Computed values

Zr0.64Hf0.16Y0.15Ti0.05O1.93 glass was studied in r²SCAN with HSE06's shift (remark: a learned potential made the glass), where its calculated Tauc gap equals 4.94 eV and its n (λ = 633 nm) equals 2.157.